Computed values

The reaction O-H* + InMe3 → O-InMe2* + CH4 (InMe3 = trimethylindium) at a full inhibitor layer of butanethiol (bound by BuSH + OH* → C4H9S* + H2O; 3.3 per nm²), less one molecule per cell, on a-HfO2 (6.7 OH/nm²) (in-plane cell area 1.19 nm²) was studied in optB88-vdW//r2SCAN+rVV10 (remark: not checked against measurements; one patch of a glass that a learned potential made), where its transition-state level, with the zero of energy at the separated reactants equals -0.34 eV, its ΔE‡ (from the adsorbed state) equals 0.74 eV, its TS energy on the inhibited surface relative to that on the uninhibited surface, each at its best site equals 0.40 eV, its reaction energy from the separated reactants to the adsorbed products equals -2.00 eV and its reaction energy from the separated reactants to the separated products equals -1.78 eV.